Task: estimate the r2SCAN+U result for FGa2La2O7V (P4bm).
Answer: net spin moment 0.0 Bohr magnetons per atom

Q: What does r2SCAN+D4 give for IIrSe (P42/mmc)?
A: The E_f is -0.2 eV per atom.

Q: What does HSE06 give for BaSiF6 (R-3m)?
A: The theoretical E_gap is 10.2 eV.

Task: estimate the r2SCAN result for AuCNaO3 (P63/mcm).
Answer: V/N 20 Å³/atom

Task: estimate the PBEsol, quasi-harmonic to first order result for CaO6Pt3 (Cmmm).
Answer: average linear thermal expansion coefficient at 300 K (PBEsol) 5.6 ppm/K, average linear thermal expansion coefficient from 300 to 1000 K calculated with PBEsol 7.2 ppm/K and GGA-PBEsol mean Grüneisen coefficient at 300 K 1.27

Q: What does PBEsol give for Ga2Mn5O12Pt (C2/m)?
A: The V/N is 10 Å³/atom.

Q: What does r2SCAN give for MnPZn (P4/nmm)?
A: The V/N is 14 Å³/atom.

Q: What does r2SCAN give for Ba3Ge2O7 (C2)?
A: The net spin moment is 0.0 Bohr magnetons per atom.

Q: What does r2SCAN give for NOU (P4/nmm)?
A: The density ρ is 11.69 g/cm^3, the energy above the convex hull of competing phases is -6 meV/atom and the energy of cohesion is 6.99 eV per atom.

Task: estimate the r2SCAN fit to orders result for AsCrMn (R-3m) (transition: Néel).
Answer: Néel temperature in the mean-field approximation from a fit to the energies of magnetic configurations 1514 K, Curie–Weiss temperature ΘCW from exchange parameters fitted to magnetic orderings -1841 K, spin-wave bandwidth (total-energy mapping method) 199 meV and spin-wave speed c from a spin model fitted to the energies of magnetic orderings 53.8 km s⁻¹

Q: What does r2SCAN+U give for Rb7V2F11 (I4/mmm)?
A: The maximum local moment m_max is 2.25 Bohr magnetons, the magnetisation μ0M is 0.00 T and the E(lowest non-FM order) − E(FM) is -31 meV per magnetic atom.

Q: What does HSE06 give for CoCu2I4 (I-42m)?
A: The theoretical lowest direct bandgap is 2.65 eV and the density ρ is 5.06 g/cm^3.